DFT results

r2SCAN molecular dynamics gives the recoil ejection of H from the surface of Ge(111) with a monolayer of H in on-top sites (one per top-layer Ge) (kick along the outward normal to the H atom, which has 1 H-Ge bond to the surface and is outermost, 1.25 nm² cell at 0 K, one trajectory after a recoil of 3.255 eV) a net potential-energy increase ΔEp after 2.29 fs of 1.06 eV, a net potential-energy increase ΔEp after 5.38 fs of 2.31 eV, a net potential-energy increase ΔEp after 10.11 fs of 2.82 eV and a net potential-energy increase ΔEp after 15.75 fs of 3.01 eV.